Simulation summary

Within PBE0-D3(BJ)//ωB97X-D3(BJ), the dissociation of MnO2Cl into MnO2 and Cl in the gas phase (remark: not checked against measurements; a ground state's spin is unsure) is found to have a D_0 of 3.16 eV.
Within PBE0-D3(BJ)//ωB97X-D3(BJ), gas-phase BaBr homolysis to Ba and Br (remark: not checked against measurements) is found to have a D_0 of 4.18 eV.
Within PBE0-D3(BJ)//ωB97X-D3(BJ), the dissociation of InCl2(NC4H8) into InCl(NC4H8) and Cl in the gas phase (ligand: pyrrolidino) (remark: not checked against measurements) is found to have a D_0 of 3.51 eV.
Within ωB97M-V//ωB97X-D3(BJ), the gas-phase dissociation AlCl3(SMe2) → AlCl3 + Me2S (remark: not checked against measurements) is found to have a D_0 of 1.25 eV.
Within ωB97M-V//ωB97X-D3(BJ), the dissociation of SiH2(OH)2 into SiH(OH)2 and H in the gas phase (remark: not checked against measurements) is found to have a D_0 of 4.05 eV.
Within B2GP-PLYP-D3(BJ)//ωB97X-D3(BJ), the gas-phase dissociation Y(OMe)2 → Y(OMe) + OCH3 (remark: not checked against measurements) is found to have a D_0 of 4.44 eV.
the reaction SnH3(OH)(g) → SnH3(g) + OH(g) was studied in ωB97M-V//ωB97X-D3(BJ) (remark: not checked against measurements), where its D_0 equals 3.82 eV.
the gas-phase dissociation AlCpCl → AlCl + Cp was studied in PBE0-D3(BJ)//ωB97X-D3(BJ) (remark: not checked against measurements), where its D_0 equals 1.75 eV.
the gas-phase dissociation Mg(OH)(OiPr) → Mg(OH) + OiPr was studied in B2GP-PLYP-D3(BJ)//ωB97X-D3(BJ) (remark: not checked against measurements), where its D_0 equals 4.12 eV.
the reaction BF3(NH3)(g) → BF3(g) + NH3(g) was studied in B2GP-PLYP-D3(BJ)//ωB97X-D3(BJ) (remark: not checked against measurements), where its D_0 equals 0.81 eV.
the gas-phase dissociation TiCp2Cl → TiCp2 + Cl was studied in ωB97M-V//ωB97X-D3(BJ) (remark: not checked against measurements), where its D_0 equals 4.23 eV.
gas-phase AlCl homolysis to Al and Cl was studied in CCSD(T)//ωB97X-D3(BJ) (remark: not checked against measurements), where its D_0 equals 5.17 eV.
the reaction SiF2(NH2)2(g) → SiF2(NH2)(g) + NH2(g) was studied in PBE0-D3(BJ)//ωB97X-D3(BJ) (remark: not checked against measurements), where its D_0 equals 4.83 eV.
Within PBE0-D3(BJ)//ωB97X-D3(BJ), the gas-phase dissociation NiCpF → NiF + Cp (remark: not checked against measurements) is found to have a D_0 of 3.71 eV.
the gas-phase dissociation Zn(NMe2) → Zn + NMe2 was studied in ωB97M-V//ωB97X-D3(BJ) (remark: not checked against measurements), where its D_0 equals 0.32 eV.
Within r2SCAN-D4//ωB97X-D3(BJ), the gas-phase dissociation GeEtCl3 → GeEtCl2 + Cl (remark: not checked against measurements) is found to have a D_0 of 3.93 eV.